## the product complex of the gas-phase ligand exchange MoO2Cl2 + Al(CH3)3 → MoO2(CH3)Cl + Al(CH3)2Cl, singlet
r2SCAN-D4//ωB97X-D3(BJ) results
remark: not checked against measurements
ΔH(298 K) relative to separated reactants: -145.2 kJ/mol

## reactant complex of the gas-phase oxidative addition Ru(CH3)Cp(CO) + SiH2Cl2 → RuH(SiHCl2)(CH3)Cp(CO), calculated as a singlet
r2SCAN-D4//ωB97X-D3(BJ) results
remark: not checked against measurements
ΔH(298 K) relative to separated reactants: -52.1 kJ/mol

## intermediate in the gas-phase addition of NH3 to MoO2Cl2 to form Mo(NH2O)(OH)Cl2, singlet, whose only reacting bonds are the old H-N and the new N-O
PW6B95-D3(BJ)//ωB97X-D3(BJ) results
remark: not checked against measurements
ΔH(298 K) relative to separated reactants: 254.1 kJ/mol

## the reactant complex of the gas-phase abstraction Ni(dmap)2 + H → Ni(CH3N(CH3)CH2C(CH3)O)(dmap) + H2, doublet; dmap: 1-dimethylamino-2-propoxide
ωB97M-V//ωB97X-D3(BJ) results
remark: not checked against measurements
ΔH(298 K) relative to separated reactants: -84.0 kJ/mol